formula & symmetry & system & method & remark & result \\
\hline
NaLi$_7$O$_4$ & Cm & under biaxial strain of -0.5% in the (010) plane & DFT (PBEsol) & - & d$_{max}$ from O to its first coordination shell 2.241 Å; out-of-plane strain normal to (010) 0.287 % \\
In$_3$Cu$_5$O$_4$ & Cm & under biaxial strain of -1% in the (010) plane & DFT (PBEsol) & - & d$_{max}$ from O to its first coordination shell 1.869 Å; out-of-plane strain normal to (010) 1.458 % \\
InGa$_2$AlO$_6$ & Cm & under biaxial strain of +0.75% in the (010) plane & DFT (PBEsol) & - & d$_{max}$ from O to its first coordination shell 2.154 Å; out-of-plane strain normal to (010) -0.455 % \\
Mn$_3$Cd$_3$O$_8$ & C2/m & uniaxial [010] strain of +0.75% & DFT (PBEsol) & - & d$_{max}$ from O to its first coordination shell 2.271 Å; average lateral strain -0.186 % \\
Li$_4$InVO$_6$ & Cm & under biaxial strain of -1% in the (001) plane & DFT (PBEsol) & - & d$_{max}$ from O to its first coordination shell 1.964 Å; out-of-plane strain normal to (001) 1.129 % \\
MgCd4O5 & Cm & +1% uniaxial strain along [010] & DFT (PBEsol) & - & d$_{max}$ from O to its first coordination shell 2.196 Å; average lateral strain -0.405 % \\
SnGeSi2O8 & C2 & +3% biaxial strain in the (001) plane & DFT (PBE) & - & d$_{max}$ from O to its first coordination shell 1.758 Å; out-of-plane strain normal to (001) -0.965 % \\
HfGeSi$_4$O$_{12}$ & C2 & 3 GPa & DFT (PBEsol) & doubtful & d$_{max}$ from O to its first coordination shell 1.757 Å \\
Li$_4$ZrS$_3$O & Cmc2$_1$ & - & DFT (PBE) & - & d$_{max}$ from O to its first coordination shell 2.123 Å \\
WTi3O8 & C222 & -1.5% biaxial strain in the (010) plane & DFT (PBEsol) & - & d$_{max}$ from O to its first coordination shell 2.033 Å; out-of-plane strain normal to (010) 2.876 % \\
Li3PO4 & Pnma & -3% biaxial strain in the (001) plane & DFT (PBEsol) & - & d$_{max}$ from O to its first coordination shell 1.551 Å; out-of-plane strain normal to (001) 2.281 % \\
YLuSi$_2$O$_7$ & C2 & 6 GPa & DFT (PBEsol) & - & d$_{max}$ from O to its first coordination shell 1.634 Å; ΔV/V -3.939 % \\
InGaO$_3$ & Cm & uniaxial [010] strain of +2% & DFT (PBE) & - & d$_{max}$ from O to its first coordination shell 2.249 Å; average lateral strain -0.550 % \\
TaSbO$_5$ & P2/m & under biaxial strain of +1.6% in the (001) plane & DFT (PBE) & - & d$_{max}$ from O to its first coordination shell 2.222 Å; out-of-plane strain normal to (001) -1.347 % \\
LaPb$_2$NbO$_6$ & Amm2 & under biaxial strain of +1.5% in the (001) plane & DFT (PBE) & - & d$_{max}$ from O to its first coordination shell 2.761 Å; out-of-plane strain normal to (001) -2.053 % \\
ZrTi$_3$O$_8$ & Cm & under biaxial strain of -3% in the (100) plane & DFT (PBE) & - & d$_{max}$ from O to its first coordination shell 2.172 Å; out-of-plane strain normal to (100) 3.084 % \\
Y-123 (YBa$_2$Cu$_3$O$_7$) & - & - & r2SCAN meta-GGA & - & d$_{max}$ from O to its first coordination shell 1.956 Å \\
FeNiO$_2$ & C2/m & uniaxial [010] strain of -0.5% & DFT (PBEsol) & - & d$_{max}$ from O to its first coordination shell 2.110 Å; average lateral strain 0.165 % \\
NaH2As3O9 & P-1 & +0.5% biaxial strain in the (001) plane & DFT (PBEsol) & - & d$_{max}$ from O to its first coordination shell 1.866 Å; out-of-plane strain normal to (001) -0.417 % \\
B-Nb$_2$O$_5$ & C2/c & uniaxial [100] strain of -1% & DFT (PBEsol) & - & d$_{max}$ from O to its first coordination shell 2.210 Å; average lateral strain 0.315 % \\
SnHfSiO$_6$ & P2 & uniaxial [010] strain of +1.5% & DFT-LDA & - & d$_{max}$ from O to its first coordination shell 1.920 Å; average lateral strain -0.694 % \\
SrPbZr$_2$O$_6$ & Pmm2 & under biaxial strain of +0.8% in the (010) plane & DFT (PBE) & - & d$_{max}$ from O to its first coordination shell 2.128 Å; out-of-plane strain normal to (010) -0.522 % \\
ZnInAlO4 & Imma & -4.5% uniaxial strain along [010] & r2SCAN meta-GGA & - & d$_{max}$ from O to its first coordination shell 2.169 Å; average lateral strain 1.317 % \\
Li2GaAlO4 & C2/m & +3% biaxial strain in the (001) plane & DFT (PBE) & - & d$_{max}$ from O to its first coordination shell 2.274 Å; out-of-plane strain normal to (001) -1.883 % \\